Calculated properties

Within MACE-MPA-0 (machine-learned potential), Hf6AlInP2 [Amm2] is found to have a formation energy of -0.62 eV/atom.